Calculated properties

HSE06 with spin-orbit coupling gives Cl2Pd3S4 in #12 an Eg,dir − Eg (HSE06+SOC) of 0.45 eV and a decrease in the HSE06 bandgap on including SOC of 0.00 eV.
r2SCAN+rVV10 gives Ba2ScAlTe4Se in Cmc21 a formation energy of -1.57 eV/atom.
r2SCAN+U gives manganese(II) metaphosphate (MnP2O6) in #15 a largest site-resolved magnetic moment of 4.21 μB, a magnetisation μ0M of 0.00 T and an E(lowest non-FM order) − E(FM) of -2 meV per magnetic atom.
HSE06 gives CdLu2O6Ti in #6 a calculated band gap of 4.27 eV.
r²SCAN predicts that Sc2S3-type lutetium(III) selenide has a mass density of 7.21 g/cm^3 and a crystal binding energy relative to isolated atoms of 5.34 eV/atom.
r²SCAN gives Y3UN4 in I4/mmm a magnetic moment of 0.23 μB per atom.
r²SCAN predicts that AsP2Y4 in #139 has a mass density of 4.53 g/cm^3, an energy relative to competing phases of 56 meV/atom, a crystal binding energy relative to isolated atoms of 5.26 eV/atom and a density of states at the Fermi energy of 0.37 per eV per atom.
r2SCAN+U predicts that Mn2NaO4 in #63 has a mean atomic volume of 9.8 Å³/atom.
r2SCAN+rVV10 gives silver bismuth selenide (AgBiSe2) in #11 a bulk elastic modulus of 25 GPa.
r²SCAN gives FeGaLi2O4 in #31 a magnetic moment of 0.00 μB per atom.
r²SCAN predicts that Heusler InMgNi2 has a formation energy of -0.18 eV/atom.
r²SCAN gives AuEu2Pd5 in #123 a mass density of 11.74 g/cm^3, an energy relative to competing phases of 41 meV/atom, a crystal binding energy relative to isolated atoms of 4.15 eV/atom and a density of states at the Fermi energy of 1.38 per eV per atom.
HSE06 predicts that KLuP2S6 in P-1 has a calculated direct gap Eg^dir of 3.61 eV.
r²SCAN gives F9Pd2PtRb3 in #164 a magnetic moment of 0.00 μB per atom.
r²SCAN gives K4TiSiP4 in I222 a mean atomic volume of 27.7 Å³/atom.
r²SCAN predicts that AuO3Rb in #15 has a calculated direct gap Eg^dir of 1.89 eV.
r2SCAN+rVV10 predicts that Eu3I3P in #167 has a mean atomic volume of 34.5 Å³/atom.
PBE predicts that BaPt2Ge2 in P4/nmm has a calculated band gap of 0.00 eV.
PBE gives BMgOs in #70 a mass density of 9.27 g/cm^3, an energy relative to competing phases of 17 meV/atom, a crystal binding energy relative to isolated atoms of 5.53 eV/atom and a density of states at the Fermi energy of 0.26 per eV per atom.
r²SCAN predicts that Co7Si6U4 in #229 has a magnetic moment of 0.61 μB per atom.
r²SCAN predicts that CeNi2Al3 in P6/mmm has a bulk elastic modulus of 115 GPa.
HSE06 gives HO3Rb3Sn2 in #164 a calculated direct gap Eg^dir of 2.54 eV.
r2SCAN+rVV10 gives AgAuBr4 in #140 a calculated band gap of 0.75 eV.
PBEsol gives Pt4ScSi in #123 a magnetic moment of 0.00 μB per atom.
r²SCAN predicts that Co9Se8 in #1 has a largest site-resolved magnetic moment of 2.16 μB, a magnetisation μ0M of 0.04 T, an absolute value of the spin polarization at EF of 8 % and an E(lowest non-FM order) − E(FM) of -89.3 meV per magnetic atom.
r2SCAN+rVV10 gives Ir2S4Zn in #227 a calculated band gap of 1.25 eV.
r²SCAN predicts that GdLaN2 in #166 has a G of 88 GPa and a modulus of elasticity of 220 GPa.
r2SCAN+U predicts that Br12Co3Ru2 in #157 has a mass density of 4.74 g/cm^3, an energy relative to competing phases of 7 meV/atom and a density of states at the Fermi energy of 0.13 per eV per atom.
r²SCAN gives GeSSeSn in #160 a formation energy of -0.32 eV/atom.
r2SCAN+rVV10 gives KMg2P3Zn2 in #166 a formation energy of -0.65 eV/atom.
PBE gives CaGe2Ni2 in #139 a magnetic moment of 0.00 μB per atom.
HSE06 predicts that Pb2CdF6 in P-62m has a calculated direct gap Eg^dir of 4.25 eV.